{"compound": "cubic SrZn₄Sn", "space_group": "F4̄3m", "method": "r2SCAN meta-GGA", "E_f [eV per atom]": -0.06}